DFT results

periodic stack of TiO2 and SiO2 (100) layers sharing one rutile lattice, period of 7 + 1 cation planes, zero-stress cell, P2/m symmetry, axes of the ideal rutile cell, single domain, constant strain, T = 0 K; r2SCAN+rVV10 with PBEsol's Born charges and ε∞ (remark: this method missed its lab check; undoped rutile TiO2 comes out much too soft); k value normal to the layers between fields of ±1 MV/cm: 77.6; out-of-plane polarisation induced by a field of 1 MV/cm: 6.78 μC/cm²; energy storage density at 1 MV/cm perpendicular to the layers: 3.36 J/cm³
Ta_Al in Al3Sc(111) (Al/Sc-terminated, site depth 2.5 Å); RPBE on rescaled rev-vdW-DF2 geometries (remark: the same calculation in rev-vdW-DF2 missed its lab check on pure metals); substitution energy of Ta for Al relative to bulk Ta and bulk Al: 1.18 eV; segregation energy ΔE_seg referenced to a like site 4.9 Å beneath the surface (negative values favour this site): -0.12 eV